Computed values

Q: What does r²SCAN give for orthorhombic WCaSrBaO6 (No. 16)?
A: The mean Bader charge (Ba) is 1.59 e, the mean Bader charge (Sr) is 1.65 e, the mean Bader charge (Ca) is 1.57 e, the mean Bader charge (W) is 3.14 e and the mean Bader charge (O) is -1.33 e.

Q: What does r²SCAN give for tetragonal Ga3Pt4MnBa2 (No. 115)?
A: The mean Bader charge (Ba) is 1.30 e, the mean Bader charge (Mn) is 0.80 e, the mean Bader charge (Pt) is -1.19 e and the mean Bader charge (Ga) is 0.46 e.

Q: What does r²SCAN give for tetragonal In2MgSr (No. 123)?
A: The mean Bader charge (Sr) is 1.27 e, the mean Bader charge (Mg) is 1.43 e and the mean Bader charge (In) is -1.35 e.

Task: estimate the r²SCAN+U result for orthorhombic WOF3 (No. 19).
Answer: mean Bader charge (W) 3.08 e, mean Bader charge (O) -1.08 e and mean Bader charge (F) -0.67 e

Task: estimate the r²SCAN result for hexagonal ZnTa4SiC2 (No. 187).
Answer: mean Bader charge (Ta) 1.42 e, mean Bader charge (Zn) -0.65 e, mean Bader charge (Si) -0.99 e and mean Bader charge (C) -2.02 e

Q: What does r²SCAN+rVV10 give for monoclinic C6H9KO8 (No. 4)?
A: The mean Bader charge (K) is 0.91 e, the mean Bader charge (H) is 0.38 e, the mean Bader charge (C) is 0.93 e and the mean Bader charge (O) is -1.24 e.

Q: What does r²SCAN+rVV10 give for orthorhombic AgCeBaSeS2 (No. 63)?
A: The mean Bader charge (Ag) is 0.17 e, the mean Bader charge (Ba) is 1.49 e, the mean Bader charge (Ce) is 1.83 e, the mean Bader charge (Se) is -1.08 e and the mean Bader charge (S) is -1.21 e.

Q: What does r²SCAN+U+rVV10 give for triclinic Fe2I5Br (No. 1)?
A: The mean Bader charge (Fe) is 1.15 e, the mean Bader charge (I) is -0.36 e and the mean Bader charge (Br) is -0.50 e.

Task: estimate the r²SCAN result for NiPt2Zn (Cmmm).
Answer: mean Bader charge (Ni) 0.40 e, mean Bader charge (Pt) -0.55 e and mean Bader charge (Zn) 0.69 e

Task: estimate the r²SCAN+rVV10 result for monoclinic Pu2ScNa3Se6 (No. 12).
Answer: mean Bader charge (Na) 0.86 e, mean Bader charge (Sc) 1.82 e, mean Bader charge (Pu) 1.72 e and mean Bader charge (Se) -1.31 e

Q: What does r²SCAN give for monoclinic SnRh2Ca2 (No. 15)?
A: The mean Bader charge (Ca) is 1.35 e, the mean Bader charge (Rh) is -1.26 e and the mean Bader charge (Sn) is -0.18 e.

Task: estimate the r²SCAN result for tetragonal CdEr2Ge2 (No. 127).
Answer: mean Bader charge (Er) 1.50 e, mean Bader charge (Cd) -0.38 e and mean Bader charge (Ge) -1.31 e

Task: estimate the r²SCAN result for CsTlTiF6 (P312).
Answer: mean Bader charge (Cs) 0.95 e, mean Bader charge (Tl) 0.90 e, mean Bader charge (Ti) 2.54 e and mean Bader charge (F) -0.73 e

Task: estimate the r²SCAN result for monoclinic AlPr2Ge6 (No. 12).
Answer: mean Bader charge (Pr) 1.45 e, mean Bader charge (Al) 1.61 e and mean Bader charge (Ge) -0.75 e

Task: estimate the r²SCAN result for GaVO4 (Pnc2).
Answer: mean Bader charge (Ga) 2.05 e, mean Bader charge (V) 2.36 e and mean Bader charge (O) -1.10 e

Task: estimate the r²SCAN result for Fr2TlEuF6 (Fm-3m).
Answer: mean Bader charge (Fr) 0.93 e, mean Bader charge (Tl) 0.88 e, mean Bader charge (Eu) 2.23 e and mean Bader charge (F) -0.83 e